Calculated properties

crystal; case; method; remark; result
freestanding (100)-oriented Hf0.5Zr0.5O2 thin film 4 cation layers thick, cut from the ferroelectric orthorhombic Pca2_1 phase; polar c axis, layer-by-layer Hf/Zr ordering, no adsorbates; r2SCAN+rVV10; "the same calculation in HSE06 missed its lab check; it may have no barrier to the lower form; only metastable; the k-mesh can miss a band edge"; "ionization energy from the bulk VBM at the positive polar surface 7.77 eV; bulk-referenced IP on the negative side of the polarization 7.83 eV"
a free-standing (011) film of 7 cation layers cut from monoclinic (P21/c) ZrO2; bare; r2SCAN+rVV10; "the same calculation in HSE06 missed its lab check; the k-mesh can miss a band edge"; "IP (bulk VBM, higher-vacuum-level side) 6.68 eV; bulk-referenced IP of the surface with the lower vacuum energy 6.29 eV"